Calculated properties

Task: estimate the r²SCAN result for interstitial H near the a-SiO2/a-InGaZnO4 interface (5.7 Å into the amorphous SiO2 from interface 1, bonded to 1 O at charge +1, bonded to 1 Si at charge -1) (remark: one site in one model; a metastable level in HSE06; includes a wider rearrangement of the stack; its depth differs with its charge; the same calculation in HSE06 missed its lab check).
Answer: transition level above valence band of amorphous InGaZnO4 (0/-1) 1.35 eV